DFT results

Compound, Method, d_min(adatom–Rh) at the saddle point of the lowest-energy hopping path [Å], "Δz from the clean surface's topmost atom, at the saddle point of the hop with the lowest activation energy [Å]", Bader charge in the transition state (TS) of the easiest hop [e], Absolute Hirshfeld spin moment of the adatom at the saddle point of the easiest hop [μB]
a single Ta adatom on Rh(111) under 3% of biaxial compression, DFT (PBEsol), 2.28, 1.81, 1.04, 0.00